First-principles data

r2SCAN predicts that the (11-20) surface of K4BeP2 [R-3m] (thickness t = 5.5 Å) has an electron affinity of 1.05 eV. r2SCAN+D3(BJ) gives Ti-site Mo (MoTi) in Ti2AlSn [P4/mmm] (1 of 16 replaced) a N(E) within ~0.4 eV of EF of 0.643 states/eV per atom.